At the HSE06 level, Cu₃Ru₂Y (P6/mmm) shows a formation energy of 0.06 eV per atom. According to r2SCAN, BiAsO₄ (I4₁/amd) has a formation energy of -1.45 eV per atom. Experiment gives BiAsO4 (phase not stated) a formation enthalpy of -795.21 kJ/mol (298.15 K). According to r2SCAN, TiCo2B4 (Immm) has a formation energy of -0.59 eV per atom. According to SOGGA, Al₆Ga₂Mn (P6̄2c) has a formation energy of -0.04 eV per atom.